{"compound": "HfTiBN", "space_group": "R3m, No. 160", "system": "+0.5% (0001) biaxial strain", "method": "GGA-PBE", "density of states N(E) averaged over approximately EF ± 0.2 eV [states/eV per atom]": 0.224, "average Fermi velocity [10⁵ m/s]": 4.154, "strain energy Es [meV per atom]": 0.760, "average in-plane normal stress (+ tensile, − compressive) [GPa]": 2.112}
{"compound": "VWTe₄", "system": "freestanding sheet, same cell size and shape as TaWTe₄", "method": "LDA", "density of states N(E) averaged over approximately EF ± 0.2 eV [states/eV per atom]": 0.805, "spin polarisation of the electronic states near the Fermi level [%]": -6.91, "highest spin moment of any atom [μ_B]": 0.246}